DFT results

At the optB88-vdW//r2SCAN+rVV10 level, the reaction O-H* + HfCp(NMe2)3 → O-Hf(C5H5)(NMe2)2* + HNMe2 (HfCp(NMe2)3 = (cyclopentadienyl)tris(dimethylamido)hafnium) at a full inhibitor layer of methanesulfonic acid (bound by MeSO3H + OH* → CH3SO3* + H2O; 4.2 per nm²), less one molecule per cell, on a-HfO2 slab with 6.7 surface OH per nm² (in-plane cell area 1.19 nm²) (remark: not checked against measurements; one patch of a glass that a learned potential made; the reference layer relaxed to a lower form) shows an overall reaction energy, separated reactants to separated products of 0.14 eV.
At the RPBE//rev-vdW-DF2 level, the dissociation of adsorbed CH3F into adsorbed CH3 and F on Ir(211) (remark: not checked against measurements) shows a reaction energy relative to isolated adsorbed species, without coadsorbate interactions of -1.21 eV.
According to r2SCAN+rVV10//rev-vdW-DF2, Si3H8(ads) → SiH3SiH2SiH2(ads) + H(ads) on Ni-terminated δ-Ni2Si(100) (axes b < a < c) (remark: not checked against measurements; an adsorbate has partly split) has a reaction energy relative to isolated adsorbed species, without coadsorbate interactions of -0.74 eV.
At the optB88-vdW//rev-vdW-DF2 level, the dissociation of adsorbed Ti(CH2)Cl3 into adsorbed TiCl3 and CH2 on the Si-terminated C54 TiSi2(111) surface (remark: this method puts whole depositions too far uphill) shows a reaction energy relative to isolated adsorbed species, without coadsorbate interactions of -0.09 eV.